Computed values

near-interface C dangling bond with three Si back-bonds at SiO2 on both polar faces of 4H-SiC, in model 4, 4H-SiC(000-1) C-face/SiO2, interface no. 2, 0.9 Å on the semiconductor side by DFT-HSE06 (remark: one site in one model; one charge is only metastable; this method failed its lab check) → thermodynamic charge-state transition energy (+1/0) measured from the valence band top of 4H-SiC -0.35 eV, EC − E(+1/0) for 4H-SiC 3.48 eV, defect level (+1/0) above EV of a-SiO2 2.15 eV, conduction band minimum of amorphous SiO2 minus the (+1/0) charge transition level 5.33 eV